First-principles data

SrIrTlH₆ (331) surface in F4̄3m, #216; r2SCAN; surface energy: 0.28 J/m²
SrZnPF in P4/nmm, (101) surface; r2SCAN; surface energy: 0.75 J/m²
Lu₂O(CO₃)₂ (101) surface in P4₂/m, #84; r2SCAN+rVV10; surface energy: 0.61 J/m²
Mg₂NiPt (331) surface in Fm3̄m, #225; r2SCAN; surface energy: 1.53 J/m²
Pt₉Al (0001) surface in P6̄2m, #189; r2SCAN; surface energy: 1.49 J/m²
K₂PdTe₂ (130) surface in Immm, #71; r2SCAN+rVV10; surface energy: 0.44 J/m²
HfTi3C4 in Pm-3m, (100) surface; r2SCAN+rVV10; surface energy: 2.04 J/m²
Li₃Tl₂Cd₆InTe₄Se₈ (101) surface in P2, #3; r2SCAN+rVV10; surface energy: 0.44 J/m²
CdAs2 in I4122, (100) surface; r2SCAN+rVV10; surface energy: 0.69 J/m²
CuMg4O5 in C2/m, (103) surface; r2SCAN+U; surface energy: 1.03 J/m²
Zn₃Si₅C₂N₆ (321) surface in I4̄3m, #217; r2SCAN (remark: may be polar); surface energy: 2.88 J/m²
NaSiSe₂ (100) surface in P2/c, #13; r2SCAN+rVV10; surface energy: 0.32 J/m²
V3O in C2/m, (010) surface; r2SCAN; surface energy: 2.10 J/m²
ZnIn₂GeN₄ (101) surface in I4̄2m, #121; r2SCAN; surface energy: 1.94 J/m²
Re₂O₇ (213̄4) surface in R3̄, #148; r2SCAN; surface energy: 0.09 J/m²
RaB2O4 in Pnnm, (021) surface; r2SCAN+rVV10; surface energy: 0.73 J/m²